Simulation summary

Formula & Theory & V$_{zz}$(As) [10²¹ V/m²] & As quadrupolar asymmetry parameter η$_{Q}$ & ⁷⁵As nuclear quadrupole resonance (NQR) frequency [MHz] & C$_{Q}$(⁷⁵As) [MHz] \\
\hline
chalcopyrite zinc tin diarsenide & DFT-r2SCAN & -16.50 & 0.59 & 65.5 & 124.1 \\